Crystal, Space group, Method, Remark, Magnetic moment per atom [μ_B/atom]
Sn4Cu4Ho3, Immm, r2SCAN, 4f moments left out, 0.00